Within PET-OMAD-S (machine-learned potential), Au4Pd4Pt in I4/mmm, #139 is found to have a bulk modulus B of 190 GPa. Within PET-OMAD-S (machine-learned potential), RhTi3 in Cmcm, #63 is found to have a bulk modulus B of 140 GPa. Within HISS, La2CuZn4Al3 in P-4m2 is found to have a bulk modulus B of 76 GPa. Sc4Y2P2As3Sb in Cm, #8 was studied in GGA-PBEsol, where its bulk modulus B equals 87 GPa. GaPd2MgSr in I-4m2, #119 was studied in PET-OMat-S (machine-learned potential), where its bulk modulus B equals 60 GPa. Sc2ZrO in Cmmm was studied in HSE06 hybrid DFT, where its bulk modulus B equals 103 GPa. Fe2RuBa3O9 in P-3m1, #164 was studied in SevenNet-0 (machine-learned potential), where its bulk modulus B equals 112 GPa. Within GGA-PBEsol, SrMgGaGe2 in I-4m2 is found to have a bulk modulus B of 52 GPa. Within GGA-PBEsol, Ca4Pt2Pd in R-3m is found to have a bulk modulus B of 58 GPa. YSc2N in R-3m was studied in GGA-PBEsol, where its bulk modulus B equals 75 GPa. Within PET-OMat-S (machine-learned potential), Mn2W in P63/mmc, #194 is found to have a bulk modulus B of 259 GPa. Within GGA-PBEsol, Sr2Cu2Zn in C2/m is found to have a bulk modulus B of 34 GPa. Ga2Te5 in C2/m was studied in PET-OMAD-S+D3(BJ) (machine-learned potential), where its bulk modulus B equals 34 GPa. Within GGA-PBEsol, VRu3 in Pm-3m is found to have a bulk modulus B of 306 GPa. ZrScPSe in R3m, #160 was studied in PET-OMat-S (machine-learned potential), where its bulk modulus B equals 99 GPa. Within PET-OMat-S (machine-learned potential), Pb5SSe4 in I4/m, #87 is found to have a bulk modulus B of 45 GPa. TiTa4Hf3Si4 in Amm2, #38 was studied in GGA-PBEsol, where its bulk modulus B equals 184 GPa. Within GGA-PBEsol, CuAg2Co in R3m, #160 is found to have a bulk modulus B of 147 GPa. Within GGA-PBEsol, In4Co in Pm-3m, #221 is found to have a bulk modulus B of 65 GPa. FeRuSi in Cmcm, #63 was studied in GGA-PBEsol, where its bulk modulus B equals 232 GPa. BiHfMg in P4/nmm, #129 was studied in PET-OMat-S (machine-learned potential), where its bulk modulus B equals 60 GPa. In5AlMn2Ba2 in I4/mmm, #139 was studied in GGA-PBEsol (remark: not the ground state), where its bulk modulus B equals 55 GPa. Within GGA-PBEsol, Ag4Zn4In3Ga in P3m1 is found to have a bulk modulus B of 77 GPa. Within PET-MAD-S 1.6 (machine-learned potential), ZrAsS in Immm, #71 is found to have a bulk modulus B of 95 GPa.